Compound & Space group & Case & Theory & Remark & Result \\
\hline
amorphous indium gallium zinc oxide with an atomic ratio of In:Ga:Zn = 5:1:6 & - & In atom (bonded to 5 O; 3.47 Å from the defect) at interstitial H (charge -1; as H on metal; nearest metals Zn at 1.6 Å, In at 2.0 Å, In at 3.3 Å, In at 3.3 Å and Zn at 3.4 Å) & LAK on r2SCAN geometries & such values missed their lab check, which had only other elements; a learned potential made the glass; usually not the lowest form at this charge & quadrupole coupling C_Q of ¹¹⁵In 246 MHz \\
amorphous indium gallium zinc oxide with an atomic ratio of In:Ga:Zn = 1:4:1 & - & Ga atom (neighbours O at 1.83, 1.84, 1.85 and 1.89 Å; nearest metal Zn at 3.24 Å), non-defective cell, melt-quench realization 3 & r2SCAN ΔSCF & not checked against measurements; a learned potential made the glass & core-level Ga 2p binding-energy shift (relative to its element's mean in the defect-free film) -0.03 eV \\
a free-standing (010) film of 6 cation layers cut from polar orthorhombic (Pca21) Hf0.5Zr0.5O2 & - & polar axis c, Hf and Zr in alternate planes, 2×1 cell, bare, doped with 1 Sr for Hf and 1 O vacancy per 53 Å² cell, dopants in the outermost cation layer & one-shot HSE06 on r2SCAN+rVV10 orbitals and geometries & not checked against measurements & solution energy (taking up rock-salt SrO and giving off monoclinic HfO2) -1.118 eV per Sr \\
Zn$_{0.67}$Mg$_{0.33}$O constrained to the flat-layered hexagonal structure and containing 4.17% Li on a cation basis plus compensating V_O on 2.08% of the O sublattice & - & fully relaxed, single Zn$_{30}$Mg$_{16}$Li$_2$O$_{47}$ SQS & LDA & the same calculation in HSE06 missed its lab check & theoretical band gap (counting any defect levels) 1.3 eV \\
bare RuO$_2$(110) surface & - & ordered monolayer of the carboxylic acid C7H6O2 (R-COOH → RCOO* + H*, R = phenyl, H* on a surface anion), surface density 2.55 molecules per nm², 1 in each cell & rev-vdW-DF2 & this kind of calculation missed its lab check; r2SCAN+rVV10's magnetism here may be an artefact; such tilts were far too large; without spin, though the layer may be magnetic & tilt of the tails from the surface normal 17 degrees \\
Si$_2$H$_6$* → SiH$_3$SiH$_2$* + H* over RuSi(110) in the CsCl structure type, Ru/Si-terminated, carrying 3.1 PF$_3$/nm² & - & surface cell area 0.97 nm² & rev-vdW-DF2 & not checked against measurements; an adsorbate has partly split; it may split as it lands & reaction energy (each species adsorbed separately) -0.14 eV \\
gaseous V(N(CH3)2)Cl3 & - & - & ωB97X-D3(BJ) & - & dipole moment 4.88 D \\
magnesium oxide & Fm-3m, No. 225 & Ge-for-Mg substitution, spin state with total moment 1 μB for defect charge +1 and 0 μB for defect charge 0 & HISS & one charge is never the lowest (negative U); such values missed their lab check & relaxation energy (charge +1, from the geometry of charge 0) 1.65 eV; Huang Rhys factor (charge +1, from the geometry of charge 0) 24; effective phonon energy (charge +1, along the +1/0 configuration coordinate) 64 meV; relaxation energy (charge 0, from the geometry of charge +1) 1.83 eV; Huang Rhys factor (charge 0, from the geometry of charge +1) 26; effective phonon energy (charge 0, along the +1/0 configuration coordinate) 65 meV \\
diniobium nitride & P-31m, No. 162 & Zn$_{i}$ diffusion & PBEsol on r2SCAN geometries & not checked against measurements & migration barrier (within the (001) plane) 1.36 eV; migration barrier (in all three dimensions) 3.00 eV; solution energy at the highest saddle (against bulk Zn) 6.06 eV; energy of the true interstitial above the lowest form, where it takes a host atom's site 0.14 eV; migration barrier as a true interstitial, never resting on a host atom's site 1.22 eV \\
amorphous indium gallium zinc oxide with an atomic ratio of In:Ga:Zn = 4:2:3 & - & In atom (bonded to 6 O; 3.84 Å from the defect) at an O vacancy (charge +2; the missing O was bonded to 1 In, 1 Ga and 1 Zn; nearest metals In at 2.3 Å, Zn at 2.7 Å, Zn at 2.7 Å, Ga at 3.2 Å and Ga at 3.4 Å) & r²SCAN & such values missed their lab check, which had only other elements; a learned potential made the glass; includes a lasting rearrangement of the glass & quadrupole coupling C_Q of ¹¹⁵In -246 MHz; field-gradient asymmetry η 0.21 \\
adsorbate-free Pt(111) & - & Cl atom (bonded to 3 Pt of the surface) of the adsorbed product of the step SiCl4 → SiCl3* + Cl*, θ = 0.94 nm⁻² & RPBE ΔSCF on r2SCAN+rVV10 geometries & its lab check passed, but had no case like this; the program warned about the relaxation's electronic state; the product may have lower forms & core-level Cl 2p3/2 binding energy (from the Fermi level, calibrated to one measured line) 198.51 eV \\
zinc blende gallium arsenide & F-43m, No. 216 & Ir-for-Ga substitution, most stable configuration of each charge state & HSE06 & the spin is unsure & change in formation energy at a hydrostatic volume change of -1.5% (charge 0) -18 meV; change in formation energy at a hydrostatic volume change of +1.5% (charge 0) 18 meV; change in formation energy at -2% biaxial strain in the (001) plane in the most favourable orientation (charge 0) -106 meV; change in formation energy at +2% biaxial strain in the (001) plane in the most favourable orientation (charge 0) -106 meV; change in formation energy at -1% strain under uniaxial stress along [110] in the most favourable orientation (charge 0) -38 meV; change in formation energy at +1% strain under uniaxial stress along [110] in the most favourable orientation (charge 0) -26 meV \\
wet-etch step in which aqueous H$_3$O⁺ breaks the Si-Br bond of Si(SiH$_3$)$_3$-Br (a model cluster for silicon previously etched with a halogen) by acid hydrolysis & - & associative pathway, 3 additional explicit waters, etchant concentration 1 mol/L & ωB97M-V/SMD//B3LYP-D4 & this method missed its lab check; no saddle was found, so a constrained structure stands in for it; probably too high, as the hydronium must stay beside the bond & electronic energy of the second transition state relative to the separated reactants (Si-Br breaks and H transfer) 18.1 kJ/mol \\
a shorted capacitor of tetragonal (P4mm) PbTiO3 (001) between Cu(001) electrodes & - & 17 cation planes thick, ending in TiO2, fcc Cu strained to fit the film, abrupt single-domain model & HSE06 band edges on the r2SCAN+rVV10 line-up & this method missed its lab check; the electrode is strained by up to 8.7%; carriers spilled into the film in r2SCAN+rVV10, so barriers and fields reflect a pinned band edge, not the interface & electron barrier (interface that the polarization points away from) 1.03 eV; electron barrier (interface that the polarization points toward) -0.01 eV; hole barrier (interface that the polarization points away from) 1.83 eV; hole barrier (interface that the polarization points toward) 2.87 eV \\
HfO$_2$ on (001)-oriented Si & - & O atom (bonded to 3 Hf at 1.95 to 2.78 Å; 2.6 Å from the defect's centre; 7.2 Å into the amorphous HfO2 from the interface) at an O vacancy (charge +2; 5.3 Å into the amorphous HfO2 from the interface) in a stack & PBEsol ΔSCF on HSE06 geometries & atoms' shifts narrowly missed their lab check; one small model of the interface; includes a wider rearrangement of the stack; atoms move off their sites; the defect has rebonded away from its first site; not converged with the cell's size & core-level O 1s binding-energy shift (relative to the mean line inside the amorphous HfO2 without the defect) 0.00 eV; initial-state part of the O 1s shift (relative to the mean line inside the amorphous HfO2 without the defect) 0.07 eV \\
ordered Hf$_{0.5}$Zr$_{0.5}$O$_2$ & Pc, No. 7 & Sr-W pair (Sr$_{Hf}$–W$_{Hf}$), polar orthorhombic phase, Hf and Zr in alternate (001) planes, charge +1, spin 1/2, about C1 symmetry, nucleus: Hf with 7 O at 2.03 to 2.27 Å, 2.08 Å from the atom with the most spin & HSE06 & this charge is never the stable one; the isotropic part lacks core polarization & principal ¹⁷⁷Hf hyperfine value (smallest in size) -24.2 MHz; principal ¹⁷⁷Hf hyperfine value (middle in size) -25.7 MHz; principal ¹⁷⁷Hf hyperfine value (largest in size) -27.4 MHz \\
rhombohedral perovskite lanthanum aluminate & - & Ca-Si pair (Ca$_{La}$–Si$_{Al}$), charge 0, C1 symmetry, atom: the defect's Si, with 6 O as neighbours & r²SCAN & - & on-site force constant (stiffest axis, with all other atoms held) 24.7 eV/Å²; on-site force constant (middle axis, with all other atoms held) 24.4 eV/Å²; on-site force constant (softest axis, with all other atoms held) 23.2 eV/Å² \\
α-cristobalite SiO2(101) with 4.9 single silanols per nm² & - & C atom (in C6H13O3V; bonded to 3 H and C; C-C 1.49 Å; one of 2 alike) of the adsorbed product of the step O-VO(OiPr)2* + H → O-VO(OiPr)(OCMe2)* + H2 (earlier: VO(OiPr)3 binds at O-H and loses OiPr as iPrOH), coverage 0.61 per nm² & r2SCAN on r2SCAN+rVV10 geometries & the product may have lower forms & Bader charge of C (ground state) -0.03 e; range of the initial-state C 1s shifts over the like atoms (highest less lowest) 0.16 eV \\
an O vacancy in amorphous In-W oxide (In:W = 14:1) & - & - & DD-PBE0 & a learned potential made the glass; leaves out levels buried in the valence band; some of its traps are shallow in r2SCAN, and may ionise in a larger cell & standard deviation over sites of the filled Kohn-Sham defect level (charge 0) 0.42 eV \\
GeSe with an amorphous structure & - & reaction Ge-Ge + HCl → Ge-Cl + H-Ge of one molecule with one Ge-Ge bond, selected Ge–Ge bond, r = 2.58 Å, low TS energy, attacked Ge bound to 3 Se and 1 Ge, leaving Ge bound to 1 Se and 2 Ge at 93° and 97° to the bond & PBE0-D3(BJ) on r2SCAN+rVV10 geometries & the same calculation in r2SCAN+rVV10 missed its lab check on reaction energies; a learned potential made the glass; the attacked bond doesn't fully break & reaction energy (from the free gas and the empty glass, negative if favourable) 0.25 eV \\
initially bare Mo(100), then modified (added S: 10.1 per nm²) & - & recoil ejection of Mo from the surface, kick along the outward normal to the Mo atom, which has 9 Mo-Mo and 4 Mo-S bonds to the surface and lies 1.56 Å below the highest atom, 0.79 nm² cell at 0 K, one trajectory after a recoil of 11.1 eV & r2SCAN molecular dynamics & - & kinetic energy of the Mo along the normal (at 107.43 fs) 2.57 eV; kinetic energy of the Mo along the normal (at 132.28 fs) 1.95 eV; kinetic energy of the Mo along the normal (at 157.76 fs) 1.57 eV; kinetic energy of the Mo along the normal (at 187.49 fs) 1.25 eV; kinetic energy of the Mo along the normal (at 221.46 fs) 0.99 eV \\
beta-Ga2O3 & C2/m & Fe on Ga's site next to Zn on Ga's site, charge -1, spin 5/2, on the Ga site with 4 O at a mean 1.84 Å and the Ga site with 6 O at a mean 2.00 Å, about C1 symmetry, nucleus: O with 1 Fe at 1.88 Å, 1 Ga at 1.89 Å and 1 Zn at 1.93 Å, 1.88 Å from the atom with the most spin & PBEsol on HSE06 geometries & - & isotropic ¹⁷O hyperfine coupling a -12.7 MHz; axial ¹⁷O hyperfine coupling b (A∥ = a + 2b) -1.91 MHz; quadrupole coupling eQVzz/h of ¹⁷O 2.82 MHz; net spin on the atom (in its Voronoi cell) 0.256 electrons \\
the gas-phase ligand exchange VCl4 + Si2H6 → VHCl3 + SiH3SiH2Cl & - & - & transition-state theory with Eckart tunneling on PBE0-D3(BJ)//ωB97X-D3(BJ) & not checked against measurements & log10 of the rate constant in cm³ molecule⁻¹ s⁻¹ (100 °C, high-pressure limit) -27.1; log10 of the rate constant in cm³ molecule⁻¹ s⁻¹ (200 °C, high-pressure limit) -24.3; log10 of the rate constant in cm³ molecule⁻¹ s⁻¹ (300 °C, high-pressure limit) -22.5; log10 of the rate constant in cm³ molecule⁻¹ s⁻¹ (400 °C, high-pressure limit) -21.1 \\
the reaction Rh(cyclo[CCHCHCHCH])(C2H4)2* → Rh(C2H4)2* + cyclo[CCHCHCHCH]* on Rh(100) & - & - & optB88-vdW//rev-vdW-DF2 & this method puts whole depositions too far uphill; an adsorbate's ring lies on the surface, and has nearly left its metal & reaction energy (each species adsorbed separately) 0.18 eV \\
N-on-O substitutional defect near the amorphous HfO$_2$/amorphous InGaZn$_4$O$_7$ heterointerface & - & d = 0.8 Å from interface 2 into a-InGaZn$_4$O$_7$, first shell 1 Hf / 1 In / 2 Zn & HISS & one site in one model; a metastable level in HSE06; the same calculation in HSE06 missed its lab check & transition level above valence band of amorphous InGaZn4O7 (0/-1) 2.09 eV \\
wurtzite gallium nitride & P6$_3$mc, No. 186 & In-Zn pair (In$_{Ga}$–Zn$_{Ga}$), spin state with total moment 1 μB for defect charge 0 and 0 μB for defect charge -1 & r²SCAN & from an extrapolated curve; such barriers missed their lab check, and real ones can be far lower & classical capture barrier from the configuration-coordinate curves (hole capture at charge -1) 0.00 eV \\
SiOₓ glass (x = 1.5, simulated as Si$_{44}$O$_{66}$) & - & one He atom, at one cell's bottleneck, in a ring of 7 Si and 7 O atoms, centred 2.3 Å from the nearest atom of the undisturbed glass, closest contact He to O 2.42 Å & PBE0-D3(BJ) on r2SCAN+rVV10 geometries & not checked against measurements; the glass is a bond-switching model & barrier to permeation (highest point of the easiest path through the glass, relative to the free gas) 0.16 eV; barrier to diffusion (highest point of the easiest path through the glass, relative to the lowest site) 0.22 eV \\
amorphous In-Zn-O with In:Zn = 2:1 & - & In atom (with a share of the trapped electrons; neighbours O at 2.05, 2.12 and 2.35 Å; nearest metal In at 2.77 Å; 2.67 Å from the defect) at interstitial H (charge -1; as a hydroxyl; nearest metals Zn at 2.4 Å, Zn at 2.5 Å, In at 2.7 Å, In at 2.8 Å and In at 3.0 Å) & r²SCAN & not checked against measurements; a learned potential made the glass; metals trap two of the electrons, and in HSE06 such forms are almost never as stable as charge +1; includes a lasting rearrangement of the glass; without the cell's charged background, about 0.2 eV higher per unit of positive charge; with the core hole its sign may differ & initial-state In 1s binding-energy shift (relative to its element's mean in the defect-free film) 0.54 eV; initial-state In 1s binding-energy shift (relative to the same atom without the defect) 0.20 eV \\
the gas-phase dissociative ionization e⁻ + SbCl2(NEt2) → SbCl(NEt2) + Cl⁺ + 2 e⁻ & - & - & r2SCAN-D4//ωB97X-D3(BJ) & not checked against measurements & thermochemical threshold energy at 0 K 16.52 eV \\
reactant complex of the gas-phase reaction MoO2(acac)2 + C6H5OH → MoO2(OC6H5)(acac) + Hacac & - & singlet; second reactant: a molecular model of a phenolic hydroxyl; surface modeled: an oxidised carbon mask, or a resist; Hacac: acetylacetone (enol), acac: acetylacetonate & ωB97X-D3(BJ) & - & Mo-O distance (bond that the reaction breaks) 1.98 Å; Mo-O Mayer bond order (bond that the reaction breaks) 1.05; H-O distance (bond that the reaction breaks) 0.98 Å; H-O Mayer bond order (bond that the reaction breaks) 0.93; Mo-O distance (bond that the reaction forms) 3.82 Å; Mo-O Mayer bond order (bond that the reaction forms) 0.00 \\
dicobalt silicide & Pnma, No. 62 & randomly distributed substitutional Si on Co sites, 9% of Co sites or 6.2 defects per 100 total sites, initial magnetic moments parallel & LDA on PBEsol geometries & any ferromagnetism of this host is weak, and may not be real & density of states at the Fermi level 0.87 states/(eV atom) \\
aqueous In(OH)$_2$(H$_2$O)-AsH$_2$ + OH⁻ reaction (In–As cleavage, InAs cluster model) & - & cluster-continuum, 1 added explicit waters, etchant at 1 M, hydrolysis path & ωB97M-V/C-PCM//B3LYP-D4 & this method missed its lab check; the change with temperature is unreliable; the metal has fewer neighbors than in many solids, so may react far more easily than its film; the metal may hold too few waters; with so few waters the barrier may be far off; ωB97M-V's barriers on metals are below measured ones & log10 of the Eyring rate per bond in s⁻¹ (80 °C, 1 mol/L of etchant) -2.9 \\